B2 MnPd (space group Pm-3m), -1% biaxial strain in the (110) plane by mBEEF (remark: not the ground state) → mean density of states in a window of roughly ±0.2 eV centred on EF 0.507 states/eV per atom, spin polarization P close to the Fermi level -39.85 %, maximum site-projected spin moment 4.218 μ_B; vs observed: unstrained MnPd (CuAuI type, P4/mmm): ordered moment = 4.4 μB (for Mn, 298 K, neutron diffraction)
Ti2S (space group P63/mmc) by mBEEF → mean density of states in a window of roughly ±0.2 eV centred on EF 0.733 states/eV per atom
TiMoSSe3 (space group P3m1) by LDA → mean density of states in a window of roughly ±0.2 eV centred on EF 0.331 states/eV per atom
TaZnAl (space group P4/nmm), on the lattice of TaAuAl by optB86b-vdW → mean density of states in a window of roughly ±0.2 eV centred on EF 0.491 states/eV per atom
IrZnCuGa (space group F-43m) by HSE → mean density of states in a window of roughly ±0.2 eV centred on EF 0.313 states/eV per atom, Fermi velocity averaged over the Fermi surface 10.10 10⁵ m/s
PdSe2 (space group P-3m1), on the lattice of PdTe2 by TPSS → mean density of states in a window of roughly ±0.2 eV centred on EF 0.493 states/eV per atom, Fermi velocity averaged over the Fermi surface 3.760 10⁵ m/s
Sr2AuGe (space group Amm2) by r²SCAN → mean density of states in a window of roughly ±0.2 eV centred on EF 0.575 states/eV per atom, Fermi velocity averaged over the Fermi surface 3.473 10⁵ m/s, orientationally averaged unscreened plasma frequency 2.813 eV, ρ × λ (directional average) 27.36 10⁻¹⁶ Ω m²
Ti7Ge (space group Pm-3), on the lattice of V7Ge by GGA-PBEsol → mean density of states in a window of roughly ±0.2 eV centred on EF 1.404 states/eV per atom
A15 Ti3Pt, +1.5% shear strain between [001] and [110] by BLYP → mean density of states in a window of roughly ±0.2 eV centred on EF 1.386 states/eV per atom, strain energy 0.410 meV/atom, shearing stress 0.582 GPa
YSi2Ge2 (space group P-3m1) by LDA → mean density of states in a window of roughly ±0.2 eV centred on EF 0.546 states/eV per atom
Ga2Al2PBi3 (space group Amm2) by LDA → mean density of states in a window of roughly ±0.2 eV centred on EF 0.086 states/eV per atom
Ir3NiSi2 (space group P-4m2) by GGA-PBEsol → mean density of states in a window of roughly ±0.2 eV centred on EF 0.596 states/eV per atom, isotropic shear modulus μ (Hill approximation) 75.55 GPa, VRH Young's modulus 205.9 GPa, elastic stiffness coefficient c11 347.0 GPa, elastic stiffness coefficient c12 236.0 GPa, elastic stiffness coefficient c13 166.0 GPa